Computed values

- cobalt gallium selenide (CoGa2Se4) (I-4, #82): r2SCAN shifted to the HSE06 gap theoretical energy difference ΔE (absorption onset minus band gap) 0.12 eV, direct absorption edge (α = 10 μm⁻¹) 2.92 eV, α at 589 nm (direct transitions only) 0.00 per μm, maximum theoretical PV efficiency for a 0.5-micrometer-thick absorber (direct absorption only) 7.2 %
- lithium niobium iodide (LiNbI6) (C2/m, #12): r2SCAN shifted to the HSE06 gap with spin–orbit coupling theoretical energy difference ΔE (absorption onset minus band gap) 0.12 eV, direct absorption edge (α = 10 μm⁻¹) 1.21 eV, α at 589 nm (direct transitions only) 34 per μm, maximum theoretical PV efficiency for a 0.5-micrometer-thick absorber (direct absorption only) 22.3 %
- francium tin arsenide (FrSnAs) (P63mc, #186): r2SCAN+rVV10 shifted to the HSE06 gap theoretical energy difference ΔE (absorption onset minus band gap) 0.10 eV, direct absorption edge (α = 10 μm⁻¹) 1.90 eV, α at 589 nm (direct transitions only) 24 per μm, maximum theoretical PV efficiency for a 0.5-micrometer-thick absorber (direct absorption only) 12.6 %
- NaLiPdSe2 (Cmc21): r2SCAN shifted to the HSE06 gap theoretical energy difference ΔE (absorption onset minus band gap) 0.59 eV, direct absorption edge (α = 10 μm⁻¹) 2.22 eV, α at 589 nm (direct transitions only) 3.3 per μm, maximum theoretical PV efficiency for a 0.5-micrometer-thick absorber (direct absorption only) 13.7 %
- Bi4HgS7 (Cm): r2SCAN shifted to the HSE06 gap with spin–orbit coupling theoretical energy difference ΔE (absorption onset minus band gap) 0.43 eV, direct absorption edge (α = 10 μm⁻¹) 1.84 eV, α at 589 nm (direct transitions only) 22 per μm, maximum theoretical PV efficiency for a 0.5-micrometer-thick absorber (direct absorption only) 20.9 %
- AgGaGeSe4 (I-4, #82): r2SCAN+rVV10 shifted to the HSE06 gap theoretical energy difference ΔE (absorption onset minus band gap) 0.04 eV, direct absorption edge (α = 10 μm⁻¹) 2.81 eV, α at 589 nm (direct transitions only) 0.00 per μm, maximum theoretical PV efficiency for a 0.5-micrometer-thick absorber (direct absorption only) 16.9 %
- C12H8Br2GeN2 (C2/c, #15): r2SCAN+rVV10 shifted to the HSE06 gap theoretical energy difference ΔE (absorption onset minus band gap) 0.12 eV, direct absorption edge (α = 10 μm⁻¹) 3.46 eV, α at 589 nm (direct transitions only) 0.00 per μm, maximum theoretical PV efficiency for a 0.5-micrometer-thick absorber (direct absorption only) 13.0 %
- magnesium nickel oxide (MgNiO3) (Pnma, #62): r2SCAN+U shifted to the HSE06 gap theoretical energy difference ΔE (absorption onset minus band gap) 0.11 eV, direct absorption edge (α = 10 μm⁻¹) 1.53 eV, α at 589 nm (direct transitions only) 43 per μm, maximum theoretical PV efficiency for a 0.5-micrometer-thick absorber (direct absorption only) 29.1 %